Calculated properties

| compound | symmetry | system | method | remark | result |
|---|---|---|---|---|---|
| orthorhombic SrCl2 | Pnnm | (0 1 0) face, 10.0 Å thin film | PET-OMAD-S (machine-learned potential) | - | E_surf 0.25 J/m2 |
| monoclinic Al3Ga3Fe2 | P2/m | - | GGA-PBE | - | lattice parameter a 6.275 Å; unit-cell edge length b 6.482 Å; unit cell dimension c 6.285 Å |
| AgP2BiSe6 | R-3 | sheet, 2 layers | r²SCAN+D3(BJ) | - | mean nearest-neighbour distance 2.327 Å; vertical height h between the lowest and highest atoms 10.30 Å; average spacing between neighboring layers 6.736 Å |
| MnP-type IrSi | Pnma | (100) surface, 8.4 Å film | DFT-LDA | doubtful: it includes the strain energy of another functional's geometry | E_surf 3.13 J/m2 |
| rock-salt HfC | - | (0 0 1) face, 20.7 Å thin film | GGA-PBEsol | - | mean nearest-neighbour distance 2.276 Å; film thickness (nucleus to nucleus) 18.50 Å; shortest nearest-neighbor distance 2.210 Å |
| triclinic Ga4InSc3N8 | P1 | - | GGA-PBEsol | - | volume per atom 12.9 A^3/atom |
| orthorhombic Al8Cu3PtNiCo3 | Pmm2 | - | DFT-LDA | - | magnetic moment 0.00 μB per atom |
| orthorhombic AlCuTi2 | Pmmm | (1 1 0) face, 6.9 Å thin film | GGA-PBEsol | - | DOS within ~0.2 eV of E_F 1.131 states/eV per atom |
| trigonal SnHfS4 | P-3m1 | - | HSE06@PBE | - | calculated largest energy gap near the Fermi level 1.772 eV; calculated E_gap (HOMO-LUMO) 1.772 eV |
| body-centered cubic Nb | - | H(i)^{0}, 32 atoms per supercell, pure elements as reference | PET-OMat-S (machine-learned potential) | - | defect formation energy -0.39 eV |
| Mg3La3TlGa2 | P-6 | - | HSE | - | calculated band gap 0.00 eV |
| trigonal LiAg2Cl2Br | P3m1 | (11-20) face, 7.7 Å thin film | GGA-PBE | - | calculated band gap 2.21 eV |